Simulation summary

CoNiCu3Al5 (P4mm)
functional: MACE-MPA-0 (machine-learned potential)
lowest optical-branch frequency at the BZ center (negative for an imaginary mode): 77.16 1/cm

Ti5Ir (C2/m)
functional: PET-MAD-S 1.6 (machine-learned potential)
lowest optical-branch frequency at the BZ center (negative for an imaginary mode): 80.39 1/cm

IrGe2 (Fm-3m)
functional: BLYP
lowest optical-branch frequency at the BZ center (negative for an imaginary mode): 135.5 1/cm

ordered Cs0.5K2.5P (P3m1)
functional: DFT (PBEsol)
lowest optical-branch frequency at the BZ center (negative for an imaginary mode): 45.52 1/cm

TaFeAs (P-62m)
functional: r2SCAN meta-GGA
remark: doubtful: it relaxed to a cell whose proportions differ from the given one's by over 8%
lowest optical-branch frequency at the BZ center (negative for an imaginary mode): 69.36 1/cm

C16H15 (P-1), at 1 GPa
functional: SevenNet-l3i5+D3(BJ) (machine-learned potential)
lowest optical-branch frequency at the BZ center (negative for an imaginary mode): 44.10 1/cm

LaPdAs (P-6m2)
functional: AM05
lowest optical-branch frequency at the BZ center (negative for an imaginary mode): 30.52 1/cm

Ba2SnTe3 (C2/c)
functional: MACE-MPA-0 (machine-learned potential)
lowest optical-branch frequency at the BZ center (negative for an imaginary mode): -39.26 1/cm